## tetragonal Ti2ZnSn [No. 139]
rVV10 results
remark: doubtful: it includes the strain energy of another functional's geometry
E_f: -0.23 eV atom⁻¹

## tetragonal VIr, Nb_V defect, 1 in 16
PBEsol results
ΔE_sub: 0.05 eV

## tetragonal Y2Mo2O7 [No. 141]
r2SCAN results
DOS within ~0.4 eV of EF: 0.218 states/eV per atom
degree of spin polarisation around EF: 99.95 %
maximum atom-resolved spin moment: 1.756 μ_B

## trigonal InAl3As4 [No. 156], V_As× defect (site 2 of 4), 32-atom cell
HSE06 results
remark: doubtful
net spin magnetisation per cell: 0.500 μ_B
maximum atom-resolved spin moment: 0.036 μ_B